DFT results

- La21Mn8C12Sb7(110) surface (Fm-3m), top layer 2 Sb, then 2 La and 4 La: r2SCAN sphere-integrated magnetic moment of the topmost manganese atoms 3.08 Bohr magnetons
- SrRuO3(001) surface (P2_1/m), top layer O, then RuO: r2SCAN sphere-integrated magnetic moment of the topmost ruthenium atoms 0.93 Bohr magnetons, sphere-integrated magnetic moment of the topmost oxygen atoms 0.09 Bohr magnetons
- PrMnB4(110) surface (Pbam), top layer PrB, then B: r2SCAN (remark: 4f moments left out) sphere-integrated magnetic moment of the topmost manganese atoms 2.40 Bohr magnetons
- double perovskite LiLa2ReO6(010) surface, top layer O, then O: r2SCAN sphere-integrated magnetic moment of the topmost rhenium atoms 0.34 Bohr magnetons
- BaNiPdO4 (Imma), (101) surface, ending in half a plane of Ni over Ba: r2SCAN+U sphere-integrated magnetic moment of the topmost nickel atoms 1.48 Bohr magnetons
- UTeS (Pnma), (100) surface, ending in U over S: r2SCAN sphere-integrated magnetic moment of the topmost uranium atoms 1.96 Bohr magnetons
- PuRh2Si2(103) surface (I4/mmm), top layer Rh, then Si: r2SCAN sphere-integrated magnetic moment of the topmost plutonium atoms 5.09 Bohr magnetons
- AgV2(P2O7)2 (P-1), (001) surface, ending in half a plane of AgV over O: r2SCAN sphere-integrated magnetic moment of the topmost vanadium atoms 1.30 Bohr magnetons
- Fe4Pt(100) surface (I4/m), top layer Fe, then Fe and Pt: r2SCAN sphere-integrated magnetic moment of the topmost iron atoms 3.13 Bohr magnetons, sphere-integrated magnetic moment of the topmost platinum atoms 0.45 Bohr magnetons
- CsFe3(SeO3)2F6 (P-3m1), (10-12) surface, ending in F over O: r2SCAN+U sphere-integrated magnetic moment of the topmost iron atoms 3.94 Bohr magnetons
- Gd3ScO(110) surface (Pm-3m), top layer half a layer of Gd, then GdScO: r2SCAN sphere-integrated magnetic moment of the topmost gadolinium atoms 7.02 Bohr magnetons, sphere-integrated magnetic moment of the topmost scandium atoms 0.53 Bohr magnetons
- TiCrC(10-10) surface (P-62m), top layer Ti, then C: r2SCAN sphere-integrated magnetic moment of the topmost chromium atoms 2.55 Bohr magnetons
- MnFeAl2(010) surface (Pmmm), top layer half a layer of Al, then MnFe: r2SCAN sphere-integrated magnetic moment of the topmost manganese atoms 3.78 Bohr magnetons, sphere-integrated magnetic moment of the topmost iron atoms 2.24 Bohr magnetons
- LiSr3RuO6(01-12) surface (R-3c), top layer half a layer of LiSr, then O: r2SCAN sphere-integrated magnetic moment of the topmost ruthenium atoms 1.50 Bohr magnetons
- Sr2MnTiO6(110) surface (Fm-3m), top layer half a layer of O, then Sr2MnTiO2: r2SCAN+U sphere-integrated magnetic moment of the topmost manganese atoms 2.37 Bohr magnetons
- Ti3As (P42/n), (001) surface, ending in As (out of TiAs) over Ti (out of TiAs) and Ti: r2SCAN sphere-integrated magnetic moment of the topmost titanium atoms 0.86 Bohr magnetons
- Sr2V3O8 (C2/m), (110) surface, ending in O over O and SrV: r2SCAN+U sphere-integrated magnetic moment of the topmost vanadium atoms 0.65 Bohr magnetons
- Zr3Fe (C2/m), (001) surface, ending in Zr over Fe: r2SCAN sphere-integrated magnetic moment of the topmost iron atoms 1.36 Bohr magnetons
- monoclinic VO2(001) surface (P2_1/c), top layer 2 O, then V: r2SCAN sphere-integrated magnetic moment of the topmost vanadium atoms 0.39 Bohr magnetons
- YTiGe (P4/nmm), (100) surface, ending in YTiGe over YTiGe: r2SCAN sphere-integrated magnetic moment of the topmost titanium atoms 0.92 Bohr magnetons
- CrAl2(013) surface (Pnma), top layer CrAl2, then CrAl2: r2SCAN sphere-integrated magnetic moment of the topmost chromium atoms 3.36 Bohr magnetons
- GdCBr(001) surface (C2/m), top layer Br, then Gd: r2SCAN+rVV10 sphere-integrated magnetic moment of the topmost gadolinium atoms 6.90 Bohr magnetons
- LaVOSe2(001) surface (C2/m), top layer half a layer of Se, then half a layer of V, half a layer of Se and LaSe: r2SCAN sphere-integrated magnetic moment of the topmost vanadium atoms 1.81 Bohr magnetons
- Nb3CrB7(100) surface (Cmcm), top layer Nb3CrB7, then Nb3CrB7: r2SCAN sphere-integrated magnetic moment of the topmost chromium atoms 2.78 Bohr magnetons
- Eu2GeB2O8 (Pbcn), (100) surface, ending in O over B: r2SCAN sphere-integrated magnetic moment of the topmost europium atoms 6.03 Bohr magnetons
- Fe10O11(010) surface (P-1), top layer half a layer of O, then Fe and O: r2SCAN+U sphere-integrated magnetic moment of the topmost iron atoms 3.20 Bohr magnetons
- monoclinic WO2(100) surface, top layer O, then W: r2SCAN+U sphere-integrated magnetic moment of the topmost tungsten atoms 0.79 Bohr magnetons
- Sr2Cu(PO4)2(001) surface (C2/m), top layer O, then O and Sr: r2SCAN sphere-integrated magnetic moment of the topmost copper atoms 0.68 Bohr magnetons
- GaCrTeO6(100) surface (P4_2nm), top layer 3 O, then GaCrTe: r2SCAN+U sphere-integrated magnetic moment of the topmost chromium atoms 2.25 Bohr magnetons
- BaCo2Ge2(101) surface (I4/mmm), top layer Ge, then Co: r2SCAN sphere-integrated magnetic moment of the topmost cobalt atoms 1.63 Bohr magnetons
- Ce3B2N4(001) surface (Immm), top layer Ce, then 2 N: r2SCAN sphere-integrated magnetic moment of the topmost cerium atoms 0.79 Bohr magnetons
- berthierite (FeSb2S4) (Pnma), (001) surface, ending in S over S and Fe: r2SCAN sphere-integrated magnetic moment of the topmost iron atoms 3.30 Bohr magnetons